{"compound": "melilite-type Ca2Al2GeO7", "method": "r2SCAN", "rigidity modulus [GPa]": 52, "Young's modulus [GPa]": 134}
{"compound": "Nb3S4", "space_group": "P63/m", "method": "r2SCAN", "rigidity modulus [GPa]": 53, "Young's modulus [GPa]": 134}
{"compound": "LaMn3", "space_group": "Pm, No. 6", "method": "r2SCAN", "rigidity modulus [GPa]": 24, "Young's modulus [GPa]": 61}
{"compound": "La3BiO7", "space_group": "Cmcm, No. 63", "method": "r2SCAN", "rigidity modulus [GPa]": 65, "Young's modulus [GPa]": 167}
{"compound": "Nb3VN4", "space_group": "P-6m2, No. 187", "method": "r2SCAN", "rigidity modulus [GPa]": 232, "Young's modulus [GPa]": 563}
{"compound": "α-hafnium metal", "method": "r2SCAN", "rigidity modulus [GPa]": 62, "Young's modulus [GPa]": 157, "experimental value": "shear modulus 56 GPa (hcp), Young's modulus 138 GPa (hcp, 294 K)"}
{"compound": "CrMn5Al2Si10", "space_group": "P2, No. 3", "method": "r2SCAN", "rigidity modulus [GPa]": 123, "Young's modulus [GPa]": 300}
{"compound": "Cu2MgSiSe2S2", "space_group": "C2, No. 5", "method": "r2SCAN", "rigidity modulus [GPa]": 29, "Young's modulus [GPa]": 77}
{"compound": "Ni2Si", "space_group": "Pnma", "method": "r2SCAN", "rigidity modulus [GPa]": 72, "Young's modulus [GPa]": 194, "experimental value": "Young's modulus 160.88 GPa"}
{"compound": "ScNb2MoC3H", "space_group": "R3m, No. 160", "method": "r2SCAN", "rigidity modulus [GPa]": 122, "Young's modulus [GPa]": 312}
{"compound": "Rb2Mg3Te4", "space_group": "Ibam, No. 72", "method": "r2SCAN+rVV10", "rigidity modulus [GPa]": 10, "Young's modulus [GPa]": 25}
{"compound": "Pb7Mn2Si6O21", "space_group": "R3c, No. 161", "method": "r2SCAN", "rigidity modulus [GPa]": 32, "Young's modulus [GPa]": 81}